r²SCAN+rVV10 run on non-crystalline As2Se3, reaction As-As + HF → As-F + H-As of one molecule with one As-As bond, at one 2.55 Å bond picked for a low transition state, with the attacked As bonded to 2 Se and 1 As, and the leaving As to 2 Se and 1 As at angles of 101° and 103° to the bond (remark: a learned potential made the glass) finished: zero-point correction to the energy of the molecule beside the bond before it reacts (relative to the free gas and the empty glass) = 0.04 eV, zero-point correction to the reaction energy (from the free gas and the empty glass) = 0.01 eV
r²SCAN+rVV10 run on non-crystalline Zr2Al2O7, reaction Al-O + H2 → Al-H + H-O of one molecule with one Al-O bond, at one 1.81 Å bond picked for a low product, with the attacked Al bonded to 5 O, and the leaving O to 2 Al and 1 Zr at angles of 104° and 136° to the bond (remark: a learned potential made the glass) finished: zero-point correction to the energy of the molecule beside the bond before it reacts (relative to the free gas and the empty glass) = 0.23 eV